DFT results

| compound | space group | system | method | remark | equilibrium activation energy for diffusion by the vacancy mechanism, relative to its most stable site [eV] |
|---|---|---|---|---|---|
| rhenium | P6$_{3}$/mmc | Cr impurity | PBEsol on r2SCAN geometries | the same calculation in r2SCAN missed its lab check on differences between solutes | 4.92 |